Simulation summary

GeTaO<sub>4</sub> (P2<sub>1</sub>/m, monoclinic) / r2SCAN / cell volume per atom 12.4 Å^3/atom